DFT results

Sn4Al2O11 in P-1 / r²SCAN+rVV10 / bulk elastic modulus: 157 GPa
Pd2La2O7 in Fd-3m / DFT (r2SCAN) / r2SCAN-BTE κl ∥ a at 300 K: 8.92 W/mK / r2SCAN lattice thermal conductivity κL in the b direction at 300 K from the phonon Boltzmann equation: 8.92 W/mK / c-axis lattice thermal conductivity at 300 K from the Boltzmann transport equation with r2SCAN: 8.92 W/mK / phonon mean free path at 50% cumulative lattice thermal conductivity at 300 K (BTE, r2SCAN): 91.1 nm / isotopically pure average lattice thermal conductivity at 300 K (r2SCAN, BTE): 9.00 W/mK / proportion of heat-carrying phonon scattering due to four-phonon interactions in an r2SCAN BTE calculation at 300 K: 12.5 %